First-principles data

h-boron nitride, carbon-vacancy pair (CN–VB), at the measured lattice, charge -1, spin 1/2, about C1 symmetry, nucleus: B with 2 N at 1.44 to 1.55 Å and 1 C at 1.69 Å, 1.69 Å from the atom with the most spin by DFT-HSE06 (remark: a lower, rearranged state exists; in a test radical the isotropic part was over 25% off the all-electron value) => smallest-magnitude principal value of the ¹¹B hyperfine tensor -19.2 MHz, middle ¹¹B hyperfine tensor eigenvalue (ordered by magnitude) -24.0 MHz, principal ¹¹B hyperfine coupling constant with the largest absolute value -28.1 MHz, core-polarization correction to the ¹¹B Fermi-contact hyperfine coupling -1.93 MHz
cluster of 4 Ti atoms on a MoTe2 monolayer, lowest-energy 2D structure, lying flat by r²SCAN+rVV10 (remark: the program warned about an electronic state) => minimum Ti–Ti distance within the cluster 2.69 angstrom, nearest-neighbour distance to surface Te 2.63 angstrom, sum of the Bader charges of the cluster atoms 2.52 e, sum of the Hirshfeld spin moments of the cluster atoms 4.8 Bohr magnetons, cluster–substrate binding energy excluding the relaxation of the detached cluster (positive = bound) 5.51 eV
wurtzite GaN (P63mc), Cd on Ga's site next to Si on Ga's site, charge 0, atom: Cd with 4 N at 2.17 to 2.23 Å, part of the defect by HSE06 ΔSCF on r²SCAN geometries (remark: such values missed their lab check, which had only other elements) => Cd 3d core-level shift with respect to Cd_Ga in the -1 charge state 0.52 eV
HfZrO4 (Pc), La on Hf's site next to interstitial H, polar orthorhombic phase, Hf and Zr in alternate (001) planes, charge -1, spin 1/2, about C1 symmetry, nucleus: Zr with 7 O at 2.03 to 2.30 Å, 3.53 Å from the atom with the most spin by DD-PBE0 on HSE06 geometries (remark: this charge is never the stable one) => site spin magnetisation (Voronoi-cell integration) 0.007 electrons
borophosphosilicate glass with a 3:2:14 molar ratio of boron to phosphorus to silicon (model composition Si28B6P4O75), reaction Si-O + HBr → Si-Br + H-O of one molecule with one Si-O bond, one representative site, d(Si–O) = 1.62 Å, ∠Si–O–Si = 142°, attacked Si bound to 4 O, leaving O to 2 Si by r²SCAN+rVV10 (remark: the glass is a bond-switching model; the attacked bond doesn't fully break) => ΔE_ZPE for the reaction (starting from the free gas and the empty glass) 0.12 eV
diamond-cubic germanium (Fd-3m), vacancy-lithium pair (Vac_Ge–Li_i), spin state with total moment 1 μB for defect charge -2 and 0 μB for defect charge -3 by DFT-HSE06 (remark: such values missed their lab check) => energy of the effective phonon mode at charge -2, 1D configuration coordinate for the -2/-3 transition 11 meV, relaxation energy in charge state -3, from the equilibrium geometry of charge state -2 0.25 eV, HR factor, q = -3, starting at the q = -2 geometry 17, energy of the effective phonon mode at charge -3, 1D configuration coordinate for the -2/-3 transition 14 meV
Al1 Mo3 (Pm-3n), gold substituting for molybdenum (AuMo) by optB86b-vdW on r²SCAN geometries (remark: not checked against measurements) => solution energy of Au relative to bulk Au and bulk Mo 1.73 eV
HfO2 (Pca21), N on O's site next to N on O's site, charge +4, at a 4-fold site of O, C1 symmetry, local vibrational mode: the only one, mainly a stretch of N-N by PBEsol at r²SCAN's lattice (remark: its lab check passed, but had no case like this) => harmonic wavenumber ν̃ 2104 cm⁻¹
hafnium disilicide (Cmcm), off-center substitutional N at the Si site, 4c Si position, closest atom Si at 2.58 Å by RPBE (remark: not checked against measurements; only metastable, as the same atoms are lower as a pair) => formation energy above that of the most favorable N site, at the Hf-rich extreme where the formation energy of a native defect falls to zero 1.16 eV, formation energy above that of the most favorable N site, at the Si-rich extreme where the formation energy of a native defect falls to zero 2.44 eV, ΔE_f relative to the most stable N site (midpoint chemical potentials) 1.16 eV
hydroxylated rutile SnO2(110), with 4.7 terminal OH and 4.7 bridging OH per nm², ordered monolayer of the silanetriol C12H28O3Si (O-H* + R-Si(OH)3 → O-Si(OH)2R* + H2O, R = dodecyl), 3.11 molecules/nm², 2 per cell by rev-vdW-DF2 (remark: not checked against measurements; sensitive to the slab's thickness; the silanes aren't cross-linked) => SAM formation energy per molecule vs the unfunctionalized surface and gas-phase precursor (negative if exothermic) -1.40 eV, area-normalised energy of reaction between the uncoated substrate and the vapour (negative when exothermic) -4.4 eV/nm²
the reaction AlH3(N(CH3)3)* → AlH3* + N(CH3)3* on Al/Sc-terminated Al3Sc(111) precovered with 6.9 Cl per nm², 1.16 nm² cell by harmonic transition-state theory on RPBE//rev-vdW-DF2 (remark: only an estimate, as no saddle converged; may be too fast, as any rise to the separated fragments isn't counted) => decadic logarithm of the reactive sticking coefficient at 300 °C in the absence of blocking by the layer -7.7
monoclinic ZrO2 (P21/c), Cl on O's site next to La on Zr's site, charge -1, spin 1/2, on the O site with 3 Zr at a mean 2.09 Å, about C1 symmetry, nucleus: Cl with 2 Zr at 2.46 to 2.49 Å, 2 O at 2.60 to 2.67 Å and 1 La at 2.78 Å, part of the defect, 2.49 Å from the atom with the most spin by PBEsol on HSE06 geometries => site spin magnetisation (Voronoi-cell integration) 0.013 electrons